## Pb$_4$CdTe$_2$S$_3$ (Immm)
DFT (r2SCAN) results
remark: doubtful: the cell and its end members may not have kept one structure
Pb$_4$CdTe$_5$–Pb$_4$CdS$_5$ mixing energy (Immm endmembers as reference): 39.85 meV atom⁻¹